Simulation summary

Compound & System & Method & Remark & Adsorption energy difference from the bare surface (positive if weaker) [eV] \\
\hline
Al(CH3)2 adsorbed on Al-terminated θ-CuAl2(001) precovered with 6.8 I per nm² & 1.46 nm² cell & optB88-vdW//rev-vdW-DF2 & the same calculation in rev-vdW-DF2 missed its lab check on clean surfaces; it binds differently on the clean surface & -0.44 \\